Calculated properties

Q: What does isotropic Eliashberg theory in r2SCAN give for V2CP MAX phase (spin-orbit: if heavy)?
A: The superconducting temperature by isotropic Eliashberg theory in r2SCAN, with any correction for spin-orbit coupling is 0.2 K.

Task: estimate the DFT (r2SCAN) result for RbTaVO5F in Cc, #9.
Answer: formation energy -2.78 eV/atom

Task: estimate the DFT (r2SCAN) result for Sc2SnN in P-3m1.
Answer: density 5.40 g/cm³, energy above competing phases 138 meV/atom, cohesive energy 5.31 eV/atom and states at Fermi level 0.33 per eV per atom

Q: What does DFT (PBEsol) give for YThB5 in P21/c, #14?
A: The mean linear thermal expansion at 300 K in the full quasi-harmonic approximation by PBEsol is 5.7 10⁻⁶/K and the share of the positive part of the expansion at 300 K that modes with a negative Grüneisen parameter cancel, by PBEsol is 0.00 %.

Task: estimate the hybrid DFT (HSE06) result for BaCu2O4 in Fmmm, #69.
Answer: calculated least direct gap 3.07 eV, density 4.94 g/cm³ and energy above competing phases 6 meV/atom

Task: estimate the DFT (r2SCAN) result for TaBeSi (11-24) in P63/mmc, #194.
Answer: surface energy 1.52 J/m2

Q: What does DFT (r2SCAN) give for Mo3C2 (10-1) in C2/m, #12?
A: The work function is 4.31 eV.

Task: estimate the r2SCAN+DMFT at 600 K result for NbV2O7 in Pa-3, #205 (double counting: following, kelvin: 600).
Answer: magnetic ions' share of the states at the poorer edge of the gap by DMFT, taken as 0 if there is no gap or a wide band sets it 0.00 %

Task: estimate the PBE0 result for BaZrTeO6 in P312, #149.
Answer: volume 16.2 Å³/atom

Q: What does HSEsol give for Ga4GeS4 in Pa-3, #205?
A: The calculated least direct gap is 2.94 eV, the calculated band gap with spin-orbit coupling is 2.90 eV, the density is 4.30 g/cm³ and the energy above competing phases is 2 meV/atom.

Q: What does hybrid DFT (HSE06) give for YRu2Sb in Fm-3m, #225?
A: The calculated least direct gap is 0.20 eV.

Q: What does G₀W₀@r2SCAN give for Co2Al4O9 in C2/m, #12?
A: The calculated least direct gap by G0W0 with spin-orbit coupling is 3.33 eV and the calculated excess of the least direct gap over the band gap by G0W0 with spin-orbit coupling is 0.06 eV.

Task: estimate the DFT (r2SCAN) result for Li3MgHf12N16 (001) in Immm, #71.
Answer: surface energy 1.52 J/m2

Task: estimate the r2SCAN+rVV10 result for the (10-10) surface of TiNb2 in P-3m1.
Answer: surface energy 2.64 J/m2

Q: What does Boltzmann equation in r2SCAN give for delafossite LaCuO2 (temperature: 300)?
A: The mean lattice thermal conductivity in r2SCAN at 300 K is 15.0 W/(m K), the lattice thermal conductivity in its worst direction at 300 K by the Boltzmann equation in r2SCAN is 12.49 W/(m K), the ratio of the best direction's lattice thermal conductivity to the worst's at 300 K by the Boltzmann equation in r2SCAN is 1.61, the mean width of the phonons, as a share of their frequency, at 300 K by the Boltzmann equation in r2SCAN is 2.57 % and the share of the lattice thermal conductivity that is tunnelling between modes at 300 K by the Boltzmann equation in r2SCAN is 1.00 %.

Task: estimate the hybrid DFT (HSE06) result for MgTiWO6 in R3, #146.
Answer: calculated least direct gap 4.55 eV and calculated band gap with spin-orbit coupling 4.35 eV

Q: What does hybrid DFT (HSE06) give for Co4Rh2O9 in P-3c1?
A: The calculated band gap is 2.70 eV.

Q: What does r2SCAN+rVV10 give for RuO2 in I4/m, #87?
A: The spin polarisation of the current, negative for the minority spin is 0.00 %, the root-mean-square Fermi velocity is 1.19 10⁵ m/s, the lowest plasma frequency of any direction is 0.76 eV, the resistivity times mean free path is 53.6 10⁻¹⁶ Ω m², the resistivity times mean free path, along the best axis is 30.7 10⁻¹⁶ Ω m² and the resistivity times mean free path, along the worst axis is 85.3 10⁻¹⁶ Ω m².

Task: estimate the DFT (r2SCAN) result for Y11Fe12C18 in Pmm2, #25.
Answer: shear modulus 86 GPa and Young's modulus 217 GPa

Task: estimate the DFT (r2SCAN) result for CsVN2 (331) in Fd-3m, #227.
Answer: surface energy 1.31 J/m2

Q: What does DFT (r2SCAN) give for SrAlTh2TaO9 in P21?
A: The volume is 12.2 Å³/atom.

Q: What does phonons alone in r2SCAN, at 300 K give for ScHfN2 in P4/mmm, #123?
A: The mean free path of electrons at 300 K in r2SCAN is 11.1 nm.

Task: estimate the DFT (r2SCAN) result for Zr2NiAs2 in P63/mmc.
Answer: volume 17.5 Å³/atom

Task: estimate the DFT (r2SCAN) result for Co3RuB5 in P-1, #2.
Answer: volume 8.0 Å³/atom